Simulation summary

| Crystal | Symmetry | Case | Functional | Remark | ΔE_sub [eV] |
|---|---|---|---|---|---|
| Ba₂ZnO₃ | C2/c, no. 15 | Pd_Zn, 1-in-4 replacement | OFR2 | doubtful: it includes the strain energy of another functional's geometry | 2.86 |
| Bi₄Ta₂O₁₁ | P-1, no. 2 | Se_O (site 4 of 11), 1-in-22 replacement | DFT (LDA) | doubtful: it includes the strain energy of another functional's geometry | 3.57 |
| MgVO₃ | Cmcm, no. 63 | In_V, 1-in-6 replacement | DFT (r2SCAN) | - | 4.51 |
| Zr2Pd9Cu | P4/mmm | Y substituting for Zr, 1 in 4 | hybrid DFT (HSE06) | - | 0.13 |
| MAX-phase V₂GaC | - | Li_Ga, 1-in-8 replacement | DFT (PBEsol) | - | 1.24 |
| L10 MnAl | - | Cd_Al, 1-in-16 replacement | r²SCAN+rVV10 | doubtful: it includes the strain energy of another functional's geometry | 1.48 |
| TiSn2S2Se4 | P-3m1 | P substituting for Se (next to 3 Ti), 1 in 16 | r²SCAN+rVV10 | doubtful | 1.77 |
| PtPdNi₂Si₂ | P4mm, no. 99 | Cu_Ni, 1-in-8 replacement | SevenNet-l3i5 (machine-learned potential) | - | 0.76 |
| LuTlS₂ | R-3m, no. 166 | In_Tl, 1-in-7 replacement | DFT (PBEsol) | - | 0.32 |
| Bi3SbSeTe5 | R3m | As substituting for Se, 1 in 4 | optB86b-vdW | doubtful: it includes the strain energy of another functional's geometry | 1.05 |
| SrSeO3 | Pnma | Fe substituting for Se, 1 in 8 | hybrid DFT (HSE06) | - | 0.60 |
| Pt₂Co₂SiGe | P4mm, no. 99 | Al_Si, 1-in-4 replacement | hybrid DFT (HSE06) | doubtful: it includes the strain energy of another functional's geometry | -0.84 |
| Ga₃Al₂P₂As₃ | C2, no. 5 | Sn_Ga (next to 3 As and 1 P), 1-in-9 replacement | r²SCAN+rVV10 | doubtful: it includes the strain energy of another functional's geometry | 1.92 |
| Li₂CdSiS₄ | I-4, no. 82 | In_Si, 1-in-4 replacement | DFT (r2SCAN) | - | 2.20 |
| La₂PdCu₃As₄ | P-4m2, no. 115 | Ba_La, 1-in-8 replacement | DFT (PBEsol) | - | 0.84 |
| ScNi₄Cd | F-43m, no. 216 | Co_Ni, 1-in-16 replacement | PET-OMat-S (machine-learned potential) | - | 0.44 |